Formula; Space group; Case; Theory; Remark; Result
α-TeO₂; -; S_O; r²SCAN with HSE06 band edges; further charges may be stable; "transition level ε(4+/0) measured from the VBM 1.37 eV; transition level ε(4+/0) measured down from the CBM 2.79 eV; transition level ε(0/2−) measured from the VBM 3.48 eV; transition level ε(0/2−) measured down from the CBM 0.67 eV"
BaAu2O4; I41/a; (001) surface, ending in half a plane of Au over 2 O, from the bulk band edges; DFT (r2SCAN); -; valence band maximum below the vacuum level 5.6 eV
YCo₁₂B₆; #166; (10-11)-oriented surface, Y termination above 2 Co; DFT (r2SCAN); -; WF 3.6 eV
NaAgF4; I4/mcm; (001) surface, ending in half a plane of Ag over 2 F; DFT (r2SCAN); -; "energy of occupied surface states above the valence band maximum 0.19 eV; mean of the two principal surface stresses (tension positive) -1.1 N/m"
Ag₂SiO₃; #19; N_O, site 4a at 0.2 0.65 0.71; r²SCAN with HSE06 band edges; -; "number of unpaired electrons in the +1 charge state 2; number of unpaired electrons in the 0 charge state 1; number of unpaired electrons in the -1 charge state 0.00"
Bi₄Sb₃Te; #6; (100)-oriented surface, 2 Bi termination above 2 Sb; r²SCAN+rVV10; -; WF 3.9 eV
Bi₂O₂S; #139; V_O; hybrid DFT (HSE06); "further charges may be stable; By its imaginary polar vibration the perfect crystal would distort at 0 K, and these numbers are for the undistorted form"; "transition level ε(2+/0) measured from the VBM 1.51 eV; transition level ε(2+/0) measured down from the CBM 0.05 eV"
SrTe; -; Schottky defect, rock-salt; RPA+ on HSE06's orbitals; not checked against measurements; defect formation energy (components far apart, each fully charged) 5.12 eV
breyite (CaSiO₃); #2; Caᵢ; hybrid DFT (HSE06); further charges may be stable; "E_ZPL (hole capture, initial charge +1) 5.01 eV; Franck-Condon shift dFC for capture of a hole by a center of charge +1 1.13 eV; average phonon energy for hole capture in charge state +1 54 meV; ΔEb (classical, nonradiative hole capture, q = +1) 3.32 eV; emission maximum assuming radiative hole capture by a center of charge +1 3.88 eV; emission FWHM at 300 K for hole capture in charge state +1 0.66 eV"
bixbyite Sc₂O₃; -; Mgᵢ; r²SCAN with HSE06 band edges; further charges may be stable; "number of unpaired electrons in the +2 charge state 0.00; number of unpaired electrons in the +1 charge state 1; number of unpaired electrons in the 0 charge state 0.00"
stannite-type Cu₂ZnSiTe₄; -; Cu/Zn site exchange, charge: 0; r²SCAN+rVV10; -; site-exchange energy for two neighboring atoms 0.16 eV
MgP₂; #96; V_Mg, in the growth that favours it most; r²SCAN with HSE06 band edges; further charges may be stable; defect formation energy at mid-gap 2.42 eV
monoclinic ZrO2; P21/c; Ca on Zr's site; DFT (r2SCAN); the host may rearrange around Ca_Zr(0); metastable transition level ε(0/−) measured from the VBM 0.75 eV
YbMo₂Al₄; #139; (101)-oriented surface, half a plane of Yb termination above Mo; DFT (r2SCAN); -; WF 3.3 eV
BaCaMgF6; P-31c; (10-11) surface, ending in F over F and Mg, from the bulk band edges; hybrid DFT (HSE06); -; valence band maximum below the vacuum level 9.8 eV
AgRhF₆; #2; (10-1)-oriented surface, F termination above 2 F, from the bulk band edges; hybrid DFT (HSE06); -; valence band maximum below the vacuum level 8.9 eV